crystal  system  theory  remark  log10(kf/s⁻¹) at 200 °C, per site at unit coverages  log10(kf/s⁻¹) at 300 °C, per site at unit coverages  log10(kf/s⁻¹) at 400 °C, per site at unit coverages  lg(k_rev/s⁻¹) at 300 °C, site-normalised, unit coverages
reaction Mo(acac)* + O* → Mo* + CH3C(O)2CHC(CH3)O* on Mo(110)  acac: acetylacetonate  harmonic transition-state theory on optB88-vdW//rev-vdW-DF2  the same calculation in rev-vdW-DF2 missed its lab check on barriers; only an estimate, as no saddle converged  -1.6  0.8  2.5  11.8
surface reaction CHCHO(ads) + O(ads) → CHCO(ads) + OH(ads) on Rh(211)  -  harmonic transition-state theory on rev-vdW-DF2  this method missed its lab check on barriers  -1.2  1.3  3.1  -5.4